First-principles data

1. adsorbed ScCl$_3$ on Al$_3$Sc(111) (mixed Al/Sc termination, H precoverage 10.3 nm⁻²), 1.16 nm² cell: rev-vdW-DF2 shortest bond from adsorbate Sc to surface Al 2.90 Å, shortest bond from adsorbate Sc to surface Sc 3.71 Å, shortest bond from adsorbate Cl to surface Sc 2.67 Å, Sc-Cl bond length within the adsorbate 2.43 Å